Simulation summary

Task: estimate the r2SCAN+D3(BJ) result for low quartz (SiO₂) (at 10 gigapascals).
Answer: calculated band gap 7.10 eV
As measured, SiO2 (quartz, P3121) at ambient pressure has a band gap of 9.0 eV (approximate).

Q: What does DFT-PBEsol give for Hf₂ZrC₃ (space group P3̄m1) (constrained to the Hf₂TiC₃ lattice)?
A: The resistivity times mean free path, ρλ (along c) is 26.66 10⁻¹⁶ Ω m².